Calculated properties

r2SCAN+rVV10 on rev-vdW-DF2 geometries run on bare α-Al2O3(0001), ordered monolayer of the carboxylic acid C7H5F9O2 (R-COOH → RCOO* + H*, R = 1H,1H,2H,2H-perfluorohexyl, H* on a surface anion), 3.41 molecules per nm², 2 per cell (remark: not checked against measurements) finished: ΔE_rxn per molecule (vs uncoated surface + gas, negative if favourable) = -2.95 eV
optB88-vdW on rev-vdW-DF2 geometries run on bare Ir(111), ordered monolayer of the thiol C12H10S (R-SH → RS* + ½ H2, R = biphenyl-4-yl), 5.24 molecules per nm², 2 per cell (remark: not checked against measurements; a thicker slab probably binds a little more strongly) finished: ΔE_rxn per molecule (vs uncoated surface + gas, negative if favourable) = -2.01 eV
BEEF-vdW on rev-vdW-DF2 geometries run on uncoated wurtzite-phase ZnO (10-10), ordered monolayer of the amine C10H6F17N (R-NH2 → RNH2*, R = 1H,1H,2H,2H-perfluorodecyl), 2.98 molecules per nm², 1 per cell (remark: not checked against measurements) finished: ΔE_rxn per molecule (vs uncoated surface + gas, negative if favourable) = -2.08 eV
optB88-vdW on rev-vdW-DF2 geometries run on adsorbate-free GaN(10-10), ordered monolayer of the thiol C4H10S (R-SH → RS* + H*, R = butyl, H* on a surface anion), 3.04 molecules per nm², 1 per cell (remark: not checked against measurements) finished: ΔE_rxn per molecule (vs uncoated surface + gas, negative if favourable) = -3.19 eV
rev-vdW-DF2 run on clean Ta(110), ordered monolayer of the phosphonic acid C10H6F17O3P (R-PO(OH)2 → RPO3* + H2, R = 1H,1H,2H,2H-perfluorodecyl), 3.26 molecules per nm², 1 per cell (remark: not checked against measurements) finished: ΔE_rxn per molecule (vs uncoated surface + gas, negative if favourable) = -4.78 eV, monolayer formation energy per unit area from the uncoated surface and the gas (negative if favourable) = -15.6 eV/nm², work function Φ of the uncoated substrate = 4.95 eV
BEEF-vdW on rev-vdW-DF2 geometries run on clean Rh(111), ordered monolayer of the phosphonic acid C7H9O3P (R-PO(OH)2 → RPO3H* + ½ H2, R = benzyl), 3.22 molecules per nm², 1 per cell (remark: not checked against measurements) finished: ΔE_rxn per molecule (vs uncoated surface + gas, negative if favourable) = -1.34 eV, work function Φ of the uncoated substrate = 5.37 eV
BEEF-vdW on rev-vdW-DF2 geometries run on pristine (0001) surface of hexagonal La2O3, ordered monolayer of the alcohol C4H10O (R-OH → RO* + H*, R = butyl, H* on a surface anion), 4.99 molecules per nm², 2 per cell (remark: not checked against measurements; includes a rearrangement of the surface) finished: ΔE_rxn per molecule (vs uncoated surface + gas, negative if favourable) = -0.98 eV
optB88-vdW on rev-vdW-DF2 geometries run on bare Ni(111), ordered monolayer of the carboxylic acid C7HF5O2 (R-COOH → RCOO* + ½ H2, R = pentafluorophenyl), 2.75 molecules per nm², 1 per cell (remark: not checked against measurements) finished: ΔE_rxn per molecule (vs uncoated surface + gas, negative if favourable) = -1.36 eV
r2SCAN+rVV10 on rev-vdW-DF2 geometries run on bare Ag(111), ordered monolayer of the carboxylic acid C7H5F9O2 (R-COOH → RCOO* + ½ H2, R = 1H,1H,2H,2H-perfluorohexyl), 3.47 molecules per nm², 1 per cell (remark: not checked against measurements) finished: ΔE_rxn per molecule (vs uncoated surface + gas, negative if favourable) = -0.98 eV, work function Φ of the uncoated substrate = 4.51 eV